DFT results

formula & space group & system & method & remark & result \\
\hline
amorphous SiO2 with a methylated surface, used as a model of SiOCH, having 2.8 Si-CH3 and 1.4 OH per square nanometer & - & reaction O-H* + Ru(dmbd)(CO)3 → O-Ru(CO)3(dmbd·H)* (Ru(dmbd)(CO)3 = tricarbonyl(2,3-dimethylbutadiene)ruthenium) at a full inhibitor layer of (dimethylamino)trimethylsilane (bound by SiMe3(NMe2) + H* → SiC3H9* + C2H7N; 0.7 per nm²), supercell area of 1.45 nm² & HSE06-D3(BJ)//r2SCAN+rVV10 & not checked against measurements; an unconfirmed saddle; one patch of a glass that a learned potential made; the slab may have a lower form & transition-state level, with the zero of energy at the separated reactants 1.32 eV; activation barrier from the adsorbed state 1.97 eV; transition-state energy difference between the inhibited and uninhibited surfaces (inhibited − uninhibited, each at its best site) 0.81 eV \\
bare Ru(0001) following chlorine adsorption, 11.9 × 10¹⁴ cm⁻² Cl added & - & cell area 0.76 nm² & RPBE//r2SCAN+rVV10 & r2SCAN+rVV10 missed its lab check on level shifts & E_vac − EF 5.49 eV; change in surface work function compared with the surface before modification 0.69 eV \\
pristine W(110) & - & reaction Mo(CO)6 → Mo(CO)6* (between the inhibitors) at a full inhibitor layer of (dimethylamino)trimethylsilane (bound by SiMe3(NMe2) → SiC5H14N* + ½ H2; 2.0 per nm²), supercell area of 1.48 nm² & rev-vdW-DF2//r2SCAN+rVV10 & not checked against measurements; the inhibitors move aside, over an unknown barrier & ΔE_rxn (separated reactants → adsorbed products) -3.18 eV \\
amorphous InGaZnO4 (cooled at 3 K/ps) & - & Ga atom (bonded to 5 O at 1.88 to 2.16 Å), defect-free, quenched sample 4 & HSE06 on r2SCAN geometries & such values missed their lab check; a learned potential made the glass & quadrupole interaction constant C_Q of the ⁷¹Ga nucleus -11.7 MHz \\
germanium at the coincidence-lattice interface of copper (111) with the nitrogen-terminated (111) face of TiN & - & most open Cu site substituted (one solute per 0.66 nm²), 4:3 commensurate cells, misorientation 30°, TiN strains -2.4% and -2.4% & DFT (r2SCAN) & not checked against measurements; an idealized interface, with no sites tried inside the TiN & energy change on moving the solute from a substitutional site in bulk Cu to the segregation site 0.11 eV \\
cubic BAs & F-43m & Be on B's site, charge -1, no free-carrier scattering & PBEsol (partly with r2SCAN force constants) + T-matrix and Boltzmann transport & the same calculation in r2SCAN missed its lab check on dopants that give free carriers & kL (300 K, defect conc. 1e17 cm⁻³) 1250 W m⁻¹ K⁻¹; phononic thermal conductivity at 300 K with 1 × 10¹⁸ defects per cubic centimeter 1180 W m⁻¹ K⁻¹; phonon contribution to the thermal conductivity at 300 K with 1 × 10¹⁹ defects per cm³ 812 W m⁻¹ K⁻¹; κ_latt(300 K) at a defect concentration of 1×10²⁰ cm⁻³ 286 W m⁻¹ K⁻¹; κ_lat(300 K) at a defect concentration of 1×10²¹ cm⁻³ 98.8 W m⁻¹ K⁻¹ \\
bare Mo(110) surface & - & Cl atom (bonded to 3 Mo of the surface; one of 2 alike) of the adsorbed product of the step TiCl3* → TiCl2* + Cl* (earlier: TiCl4 dissociates at its bond to Cl), at a coverage of 0.89/nm² & r2SCAN ΔSCF on r2SCAN+rVV10 geometries & its lab check passed, but had no case like this; the product may have lower forms & binding energy Eb of the chlorine 2p3/2 level with respect to the Fermi energy after calibration to one experimental line 199.36 eV \\
pristine α-Al2O3(0001) & - & C atom (bonded to 2 C and N) of intact adsorbed aniline, at a coverage of 0.73/nm² & r2SCAN ΔSCF on r2SCAN+rVV10 geometries & - & C 1s BE (vs. E_vac of the adsorbate-free surface, one-point calibration to experiment) 291.95 eV \\
amorphous In-Ga-Zn-O (In:Ga:Zn = 3:1:2) & - & Zn atom (bonded to 4 O at 1.88 to 2.17 Å), defect-free, melt-quenched sample 5 & r2SCAN with semicore states & such values missed their lab check; a learned potential made the glass & ⁶⁷Zn C_Q 40.5 MHz \\
prereaction complex for the ligand exchange TaF5(g) + Zn(C2H5)2(g) → Ta(C2H5)F4(g) + Zn(C2H5)F(g) & - & singlet state & PBE0-D3(BJ)//ωB97X-D3(BJ) & not checked against measurements & enthalpy minus the summed enthalpies of the isolated reactants, all at 298 K -20.1 kJ/mol \\
gaseous GaMe2(OiPr) & - & name: isopropoxodimethylgallium & B2GP-PLYP-D3(BJ)//ωB97X-D3(BJ) & not checked against measurements & ionisation energy (vertical) 9.59 eV; first adiabatic ionization energy 8.73 eV; adiabatic electron affinity 0.00 eV; anion vertical detachment energy 0.93 eV \\
hydrogenated amorphous silicon carbide (SiC:H) with 42% H (modelled as Si40C44H60) & - & one N2 molecule, at one cell's lowest site, centred 2.46 Å from the nearest atom of the undisturbed glass, closest contact N to H 2.40 Å & PBE0-D3(BJ) on r2SCAN+rVV10 geometries & not checked against measurements; the glass is a bond-switching model & ΔE_sol (free gas → dissolved state, negative if exothermic) -0.17 eV \\
amorphous In-Ga-Zn-O (In:Ga:Zn = 1:3:6) & - & Ga atom (bonded to 4 O; 3.14 Å from the defect) at interstitial H (charge -1; as a hydroxyl; nearest metals Ga at 2.4 Å, Zn at 2.6 Å, In at 2.7 Å, In at 2.7 Å and Zn at 3.0 Å) & LAK on r2SCAN geometries & such values missed their lab check; a learned potential made the glass; metals trap two of the electrons, and in HSE06 such forms are almost never as stable as charge +1 & quadrupole interaction constant C_Q of the ⁷¹Ga nucleus 21.2 MHz \\
ZnO & - & Cu substitutional on Zn (Cu(Zn)), charge +1, spin 1, about C1 symmetry, nucleus: Zn with 4 O at 1.95 to 2.05 Å, 3.22 Å from the atom with the most spin & hybrid DFT (HSE06) & - & eQV_zz/h (⁶⁷Zn) 16.0 MHz; asymmetry parameter of the electric-field-gradient (EFG) tensor 0.04; integrated spin magnetization in the atom's Voronoi volume 0.004 electrons; integrated s spin density inside the atomic PAW sphere -0.002 electrons; d-projected spin magnetization within the atom's PAW sphere 0.006 electrons \\
isolated neutral B–Sb diatomic system & - & ΔE = E_pair − ΣE_atom, lowest electronic state identified & scalar-relativistic CCSD(T) & not checked against measurements & interatomic potential at 0.9 Å 74.22 eV; interatomic potential at 1 Å 47.94 eV; interatomic potential at 1.1 Å 31.07 eV; interatomic potential at 1.2 Å 19.73 eV; interatomic potential at 1.3 Å 11.93 eV; interatomic potential at 1.4 Å 6.575 eV \\
monoclinic (P21/c) Hf0.5Zr0.5O2 with Al on 12.5% of the cation sites, Ge on 6.25% of the cation sites and compensating vacancies on 3.12% of the O sites & - & stress-free, one quasi-random Hf13Zr13Al4Ge2O62 cell & DFT (r2SCAN) & not checked against measurements & shortest pseudocubic lattice parameter 5.097 Å; second-longest pseudocubic lattice parameter 5.113 Å; longest pseudocubic lattice parameter 5.295 Å \\
diffusion of the interstitial H along the Σ5 (310)[001] symmetric tilt grain boundary in rock-salt TiN & - & - & RPBE & not checked against measurements & migration barrier along [001] 1.18 eV; migration barrier along [1-30] 1.43 eV; migration barrier along the easiest direction, referenced to bulk 0.99 eV; migration barrier in the easiest direction minus the bulk's, plus the segregation energy -1.33 eV \\
Pca2_1 HfO2 (011) slab in vacuum (8 cation layers) & - & polarization along c, per 37 Å² cell: 1 H2O on each side, 1 H⁺ removed from the positive side and added to the negative side & r2SCAN+rVV10 & not checked against measurements & mean M–(μ_3-O) bond distance on the face with negative bound charge 2.09 Å; average net Bader charge of O with 3 cation neighbors at the P− surface -1.30 e; ⟨d(M–OH)⟩ for OH bound to 1 cation on the P− face 2.03 Å; Bader charge averaged over OH species bonded to 1 cation at the surface with negative bound charge -0.66 e; mean bond length ⟨d⟩ between OH and its 2 cation neighbours on the face with negative bound charge 2.20 Å; average Bader charge of OH coordinated to 2 cations on the negatively polarized surface -0.70 e \\
aqueous ligand substitution [Ti(C2H3O2)(OH)3(H2O)] + C2H4O2 → [TiO(C2H3O2)2(H2O)2] + H2O & - & ligand, in any protonation state: acetate & ωB97M-V/SMD//B3LYP-D4 with 12 explicit outer waters & not checked against measurements, and ωB97M-V/SMD's mean absolute error on binding constants is 1.8 log units & log_10 K (25 °C) 3.5; standard Gibbs free energy of reaction at 25 °C -19.8 kJ/mol \\
Mo native oxide, modeled as a-MoO3 with 4.1 OH/nm² & - & HfCl4 adsorbed on a full inhibitor layer of 3-hexyne (bound by hexyne + H* → C6H11*; 2.7 per nm²), less one molecule per cell,, supercell area of 1.46 nm² & rev-vdW-DF2//r2SCAN+rVV10 & not checked against measurements; one patch of a glass that a learned potential made & molecular adsorption energy, E(surface + molecule) − E(surface) − E(molecule) -0.86 eV \\
amorphous ZrF4 & - & reaction Zr(CH3)* + 3 F* → Zr vacancy + ZrF3(CH3)(g) at a top Zr atom (originally bonded to 6 F), cell area 1.39 nm² & HSE06-D3(BJ)//r2SCAN+rVV10 & not checked against measurements; one site of one small amorphous model & ΔE_des of the etch product 2.69 eV \\
gaseous FeBr2(CO) & - & name: dibromo(carbonyl)iron & ωB97M-V//ωB97X-D3(BJ) & - & GS spin multiplicity 5 \\
an O vacancy holding one H in amorphous Ga-Zn oxide (Ga:Zn = 5:1) & - & charge -1, with H bonded to Ga at 1.63 Å, Ga at 2.08 Å, and 2.34 Å from the nearest O & DFT (r2SCAN) & a learned potential made the glass; this method's wavenumbers just missed their lab check & wavenumber of the stiffest harmonic H mode 1611 cm^-1; Bader charge of H -0.47 e \\
process Cl2 + SiH2(SiH3)2 → SiH3Cl + SiH2Cl(SiH3) in the aqueous phase & - & undissociated solutes at 1 mol L⁻¹ in pure water, no explicit solvent molecules & ωB97M-V/SMD//B3LYP-D4 & checked against only a few measurements & change in Gibbs energy on reaction at 25 °C -355.1 kJ/mol; electronic reaction energy -356.7 kJ/mol \\